First-principles data

Formula	Space group	System	Method	Remark	Result
non-crystalline Al2O3 carrying 7.2 OH per nm² of surface	-	Si atom (in Cl5Si2; bonded to 2 Cl and Si, and to O of the surface) of the adsorbed product of the step O-H* + Si2Cl6 → O-Si(SiCl3)Cl2* + HCl (SiCl3 = trichlorosilyl), adsorbate coverage of 0.90 per nm²	PBEsol ΔSCF on r²SCAN+rVV10 geometries	its lab check passed, but had no case like this; one small patch, and a learned potential made the glass; the surface is metastable, as it has a lower form; the product may have lower forms	Si 2p3/2 core ionization energy (relative to the vacuum level of the surface with no adsorbate, calibrated using one experimental peak) 107.16 eV
single Sr atom on Se-deficient freestanding monolayer InSe, one Se atom removed from the top surface	-	-	HSE06+rVV10 on r²SCAN+rVV10 geometries	the same calculation in r2SCAN+rVV10 missed its lab check	saddle-point energy for permeation relative to the free atom -1.83 eV; transition-state energy of through-layer migration, adatom on the pristine layer as reference -0.58 eV
the aqueous equilibrium [Hg(C6H5N3)(H2O)5]²⁺ ⇌ [Hg(C6H5N3)(OH)(H2O)2]⁺ + 2 H2O + H⁺	-	ligand, in any protonation state: benzotriazole	PBE0-D3(BJ)/SMD//B3LYP-D4 with no outer waters and a literature proton hydration energy	the same calculation in ωB97M-V/SMD missed its lab check; the method's mean absolute error on like measurements is 4.1 log units	negative base-10 logarithm of the acid dissociation constant at 25 °C -3.6
SiI3* dissociation to SiI2* + I* on the (100) face of Ni-terminated δ-Ni2Si, axes chosen so that b < a < c, carrying 13.4 Si per nm²	-	1.05 nm² of surface per periodic cell	r²SCAN+rVV10//rev-vdW-DF2	the same calculation in rev-vdW-DF2 missed its lab check on clean surfaces' barriers; the surface itself rearranges	Ea from the adsorbed reactant 0.64 eV; reverse barrier height, Eb,rev, from products at infinite separation on the surface 1.30 eV
palladium monosilicide (PdSi)	Pnma	free-standing wire, 0.61 nm across and running along [001],, 12 atoms/cell, cell formula Pd6Si6, 300 K, I ∥ wire axis	PBEsol on rescaled r²SCAN geometries	not checked against measurements	ballistic Landauer conductance 1.63 G₀; G_ballistic/A 0.442 ×10¹⁵ S/m²; area-normalized ballistic conductance relative to bulk 0.955; relative conductivity σ/σ_bulk (constant-τ approximation, same τ for both) 0.300
HfZrO4	Pc	Sr on Hf's site next to W on Hf's site, polar orthorhombic phase, Hf and Zr in alternate (001) planes, charge -2, spin 1, about C1 symmetry, nucleus: Hf with 7 O at 2.04 to 2.25 Å, 3.49 Å from the atom with the most spin	DD-PBE0 on HSE06 geometries	hardly checked against measurements for such a metal; the isotropic part lacks core polarization	¹⁷⁷Hf Fermi contact hyperfine interaction 6.93 MHz; dipolar ¹⁷⁷Hf hyperfine coupling constant T (A∥ = a_iso + 2T) 0.36 MHz
gaseous MoH(CH3N(CH3)NH)Cp2	-	-	ωB97X-D3(BJ)	-	permanent dipole moment 1.73 D
gaseous BH2I	-	name: iodoborane	binary-encounter-Bethe (BEB) theory on G0W0 levels//ωB97X-D3(BJ)	not checked against measurements	total electron-impact ionization cross section at 70 eV 8.12 Å²; total electron-impact ionization cross section at 100 eV 7.46 Å²; total electron-impact ionization cross section at 200 eV 5.45 Å²; total electron-impact ionization cross section at 500 eV 3.01 Å²; total electron-impact ionization cross section at 1000 eV 1.78 Å²
dissociative electron attachment to gas-phase SiCl2(py) yielding Cl⁻ and SiCl(py)	-	py: pyridine	CCSD(T)//ωB97X-D3(BJ)	not checked against measurements	0 K thermochemical limit for the reaction 0.59 eV
Mo5Si3 deposition via 5 Mo(CO)6(g) + 3 SiH3CH3(g) → Mo5Si3(s) + 30 CO(g) + 3 H2(g) + 3 CH4(g)	-	-	CCSD(T) with measured sublimation enthalpies and rev-vdW-DF2's formation energy of the solid	-	ΔH_rxn(298 K) 8.38 eV
Si(100)-(2×1), with one OH and one H on each dimer, and every OH on the same side of the row	-	band of the Si-O stretch of OH bonded to Si (2 modes per cell) at the reacting site before the step O-H* + MoO2Cl2 → O-MoO2Cl* + HCl, 1.2 nm² cell	rev-vdW-DF2	not checked against measurements	integrated IR absorption intensity per cell, polarised along the surface normal 110 km/mol
Si0.5Ge0.5(100) surface with OH on the Si atom and H on the Ge atom of every dimer, on alternating sides of the dimer row	-	etch step (*GeH)(*Si)2Si(OH) + HF(g) → (*GeH)(*Si)2SiF + H2O(g) (HF replacing OH), initial coordination shell of Si: O at 1.66 Å, two Si at 2.35 and 2.36 Å, Ge at 2.47 Å, rupture of the 1.66 Å bond, supercell area 1.22 nm²	transition-state theory on HSE06-D3(BJ)//r²SCAN+rVV10 with a ωB97M-V cluster correction	r2SCAN+rVV10 missed its lab check on barriers; one random arrangement of the alloy	log10(r/s⁻¹) for barrier crossing per vacant site from the gas at 1 Torr and 25 °C -7.5; log10(r/s⁻¹) for barrier crossing per vacant site from the gas at 1 Torr and 250 °C -3.3; log10(r/s⁻¹) for barrier crossing per vacant site from the gas at 1 Torr and 600 °C -1.1; log10 of the forward rate constant (s⁻¹) at 25 °C, starting from the adsorbed reactant -7.4; log10 of the forward rate constant (s⁻¹) at 250 °C, starting from the adsorbed reactant 0.9; log10 of the forward rate constant (s⁻¹) at 600 °C, starting from the adsorbed reactant 5.3
InAl3As4	P-43m	substitutional lead on the aluminum site (PbAl), alloy with ordered site occupancies	r²SCAN with HSE06 band edges	this method missed its lab check on levels	zero-phonon line energy E_ZPL for capture of a hole by the defect with charge 0 1.34 eV; lattice relaxation energy for hole capture by the 0 charge state 0.18 eV; mean phonon energy ħω for hole capture at q = 0 27 meV; S (Huang–Rhys, lower bound) for h⁺ capture at q = 0 6.6; classical barrier ΔEb for non-radiative hole capture in the 0 charge state 1.89 eV; 300 K emission peak width (FWHM) for capture of a VBM hole by the 0 charge state 0.24 eV
amorphous form of In2O3	-	In atom (neighbours O at 2.04, 2.07, 2.19, 2.19 and 2.30 Å; nearest metal In at 3.01 Å; 3.29 Å from the defect) at an O vacancy (charge +2; the missing O was bonded to 3 In; nearest metals In at 2.3 Å, In at 2.4 Å, In at 3.3 Å, In at 3.4 Å and In at 4.0 Å)	r²SCAN ΔSCF	not checked against measurements; a learned potential made the glass; includes a lasting rearrangement of the glass; without the cell's charged background, about 0.2 eV higher per unit of positive charge	XPS chemical shift ΔEb of the In 3d level relative to its mean in the defect-free film 0.28 eV
wurtzite AlN	P63mc	Ir on Al's site, charge -2, spin 1, about C3v symmetry, nucleus: N with 3 Al at 1.82 to 1.83 Å and 1 Ir at 2.25 Å, 2.25 Å from the atom with the most spin, mean of 3 alike	DFT-HSE06	-	atomic p spin population ρp (PAW sphere) 0.047 electrons
a free-standing (111) film of 6 cation layers cut from polar orthorhombic (Pca21) ZrO2	-	polar axis c, with 1 × (OH⁻ added on the positive face and H⁺ added on the negative face), doped with 2 Al for Zr and 1 O vacancy per 46 Å² cell, dopants in the middle layers	LDA on r²SCAN+rVV10 geometries	not checked against measurements; sensitive to the arrangement of H; its sign can depend on which middle layer the dopants took	change in the vacuum level difference across the slab relative to the undoped slab (positively polarised face minus negatively polarised face) 0.28 eV